First-principles data

According to ωB97M-V//ωB97X-D3(BJ), gaseous Ni(allyl)(hfac)⁺ (rearranged, cation of: (allyl)(hexafluoroacetylacetonato)nickel) has a multiplicity of the most stable spin state of 2.
At the ωB97M-V//ωB97X-D3(BJ) level, gaseous Co(CH3O)Cl shows a lowest-energy spin multiplicity of 4.